Calculated properties

DFT-r2SCAN run on tetragonal RuSn2 (space group I4/mcm), -2% (110) biaxial strain finished: density of states within about 0.2 eV of the Fermi level = 0.628 states/eV per atom, energy relative to the unstrained cell = 13.15 meV/atom, mean in-plane stress, positive in tension = -5.550 GPa
BEEF-vdW run on orthorhombic Ti2Nb2C3N (space group Cmmm) finished: density of states within about 0.2 eV of the Fermi level = 0.344 states/eV per atom
DFT (LDA) run on cubic AgPdP (space group F-43m) finished: formation energy = -0.08 eV per atom
HSEsol+SOC run on LaMoN2 (space group P4/mmm) finished: density of states within about 0.2 eV of the Fermi level = 0.275 states/eV per atom, mean Fermi velocity = 7.914 10⁵ m/s
DFT-PBEsol run on Sr2Al3Zn (space group R-3m) finished: density of states within about 0.2 eV of the Fermi level = 0.562 states/eV per atom, shear modulus (Hill average) = 37.35 GPa, Young's modulus (Hill average) = 89.68 GPa, elastic constant C11 = 102.0 GPa, elastic constant C12 = 27.30 GPa, elastic constant C13 = 21.68 GPa
LDA (VWN) run on Ti4W (space group I4/m) finished: calculated band gap = 0.00 eV
rVV10 run on orthorhombic Cl3F (space group Cmc21) finished: formation energy = -0.39 eV per atom
DFT-HSE06 run on monoclinic InGaAl4P2Sb4 (space group Cm) finished: calculated band gap = 1.37 eV